Calculated properties

* rhombohedral UHIBr (R3m, no. 160): r2SCAN+rVV10 layer thickness between outermost nuclei 4.14 Å, layer strain when freed 0.0 %, layer spacing in the crystal 7.41 Å, shortest contact between layers 4.02 Å
* Sr2LaN2 (R-3m): r2SCAN+rVV10 layer thickness between outermost nuclei 5.79 Å, layer strain when freed 0.0 %, layer spacing in the crystal 10.02 Å, shortest contact between layers 4.77 Å
* triclinic NbS$_{2}$Br$_{2}$ (P$\bar{1}$, no. 2): r2SCAN+rVV10 layer thickness between outermost nuclei 4.06 Å, layer strain when freed 0.0 %, layer spacing in the crystal 6.52 Å, shortest contact between layers 3.60 Å
* monoclinic GaRhCl$_{6}$ (C2, no. 5): r2SCAN+rVV10 layer thickness between outermost nuclei 2.66 Å, layer spacing in the crystal 5.74 Å, shortest contact between layers 3.60 Å
* AsO2 (P21/m): r2SCAN+rVV10 layer thickness between outermost nuclei 3.06 Å, layer spacing in the crystal 5.31 Å, shortest contact between layers 2.99 Å
* rhombohedral BaLaIr (R$\bar{3}$m, no. 166): r2SCAN+rVV10 layer thickness between outermost nuclei 3.10 Å, layer strain when freed 0.3 %, layer spacing in the crystal 7.04 Å, shortest contact between layers 4.36 Å
* monoclinic Zr$_{2}$NbTe$_{6}$ (C2/m, no. 12): r2SCAN+rVV10 layer thickness between outermost nuclei 3.63 Å, layer strain when freed 0.2 %, layer spacing in the crystal 7.02 Å, shortest contact between layers 4.05 Å
* monoclinic Cu$_{2}$PdF$_{8}$ (C2/m, no. 12): r2SCAN+rVV10 layer thickness between outermost nuclei 2.47 Å, layer spacing in the crystal 3.51 Å, shortest contact between layers 2.48 Å
* monoclinic AuAt (C2/m, no. 12): r2SCAN+rVV10 layer thickness between outermost nuclei 3.99 Å, layer spacing in the crystal 6.78 Å, shortest contact between layers 3.96 Å
* rhombohedral Tl$_{2}$SrO$_{2}$ (R$\bar{3}$m, no. 166): r2SCAN+rVV10 layer thickness between outermost nuclei 5.92 Å, layer strain when freed -0.4 %, layer spacing in the crystal 9.15 Å, shortest contact between layers 3.87 Å
* monoclinic Cu$_{2}$TiS$_{3}$ (P2$_{1}$/m, no. 11): r2SCAN+rVV10 layer thickness between outermost nuclei 3.10 Å, layer spacing in the crystal 5.75 Å, shortest contact between layers 3.48 Å
* rhombohedral Sn$_{2}$Se$_{3}$ (R$\bar{3}$m, no. 166): r2SCAN+rVV10 layer thickness between outermost nuclei 6.56 Å, layer strain when freed -0.4 %, layer spacing in the crystal 9.39 Å, shortest contact between layers 3.66 Å
* monoclinic Ba$_{4}$AsO (Cm, no. 8): r2SCAN+rVV10 layer thickness between outermost nuclei 6.70 Å, layer spacing in the crystal 8.96 Å, shortest contact between layers 4.53 Å
* trigonal Pd$_{3}$P$_{2}$Se$_{6}$S$_{2}$ (P$\bar{3}$m1, no. 164): r2SCAN+rVV10 layer thickness between outermost nuclei 9.00 Å, layer strain when freed -0.3 %, layer spacing in the crystal 7.35 Å, shortest contact between layers 3.53 Å
* KB5O7(OH)2·H2O (P21/c): r2SCAN+rVV10 layer thickness between outermost nuclei 9.80 Å, layer spacing in the crystal 9.33 Å, shortest contact between layers 1.74 Å
* monoclinic InRhCl$_{6}$ (C2, no. 5): r2SCAN+rVV10 layer thickness between outermost nuclei 2.74 Å, layer spacing in the crystal 5.77 Å, shortest contact between layers 3.56 Å
* triclinic Cu$_{2}$C$_{4}$N$_{2}$H$_{3}$SCl (P$\bar{1}$, no. 2): r2SCAN+rVV10 layer thickness between outermost nuclei 10.31 Å, layer spacing in the crystal 10.10 Å, shortest contact between layers 2.42 Å
* monoclinic InSbS (C2/m, no. 12): r2SCAN+rVV10 layer thickness between outermost nuclei 3.15 Å, layer spacing in the crystal 5.64 Å, shortest contact between layers 3.77 Å
* MnS2 (C2/m): r2SCAN+rVV10 layer thickness between outermost nuclei 2.70 Å, layer strain when freed 0.0 %, layer spacing in the crystal 5.77 Å, shortest contact between layers 3.63 Å
* monoclinic VF$_{4}$ (P2$_{1}$/c, no. 14): r2SCAN+U+rVV10 layer thickness between outermost nuclei 3.20 Å, layer spacing in the crystal 4.59 Å, shortest contact between layers 2.86 Å
* orthorhombic LaBi$_{3}$O$_{4}$Br$_{4}$ (Amm2, no. 38): r2SCAN+rVV10 layer thickness between outermost nuclei 5.72 Å, layer strain when freed -0.8 %, layer spacing in the crystal 8.02 Å, shortest contact between layers 3.70 Å
* monoclinic PbGeS$_{3}$ (P2$_{1}$/c, no. 14): r2SCAN+rVV10 layer thickness between outermost nuclei 7.26 Å, layer spacing in the crystal 6.99 Å, shortest contact between layers 3.45 Å
* orthorhombic LaB (Cmcm, no. 63): r2SCAN+rVV10 layer thickness between outermost nuclei 3.49 Å, layer spacing in the crystal 7.38 Å, shortest contact between layers 4.54 Å
* rhombohedral TcCl$_{3}$ (R$\bar{3}$m, no. 166): r2SCAN+rVV10 layer thickness between outermost nuclei 6.88 Å, layer spacing in the crystal 6.67 Å, shortest contact between layers 3.44 Å
* rhombohedral NiAu$_{2}$Bi$_{4}$ (R$\bar{3}$m, no. 166): r2SCAN+rVV10 layer thickness between outermost nuclei 8.44 Å, layer strain when freed 1.0 %, layer spacing in the crystal 11.36 Å, shortest contact between layers 3.49 Å
* Cu(C4H4N2)(SCN) (P21): r2SCAN+rVV10 layer thickness between outermost nuclei 10.00 Å, layer spacing in the crystal 8.12 Å, shortest contact between layers 2.40 Å
* La2C (R-3m): r2SCAN+rVV10 layer thickness between outermost nuclei 2.88 Å, layer strain when freed -1.1 %, layer spacing in the crystal 6.92 Å, shortest contact between layers 4.56 Å
* orthorhombic MoO$_{3}$ (Pnma, no. 62): r2SCAN+rVV10 layer thickness between outermost nuclei 6.26 Å, layer spacing in the crystal 6.88 Å, shortest contact between layers 2.77 Å
* TmAgP2Se6 (P-31c): r2SCAN+rVV10 layer thickness between outermost nuclei 3.56 Å, layer strain when freed 0.0 %, layer spacing in the crystal 6.74 Å, shortest contact between layers 3.85 Å
* triclinic CuC$_{2}$S$_{2}$O$_{6}$F$_{6}$ (P$\bar{1}$, no. 2): r2SCAN+rVV10 layer thickness between outermost nuclei 7.89 Å, layer spacing in the crystal 10.24 Å, shortest contact between layers 2.90 Å
* triclinic Ba(PF$_{6}$)$_{2}$ (P1, no. 1): r2SCAN+rVV10 layer thickness between outermost nuclei 7.13 Å, layer spacing in the crystal 8.82 Å, shortest contact between layers 2.77 Å
* Yb(OH)2Cl (P21/m): r2SCAN+rVV10 layer thickness between outermost nuclei 5.27 Å, layer spacing in the crystal 6.30 Å, shortest contact between layers 2.46 Å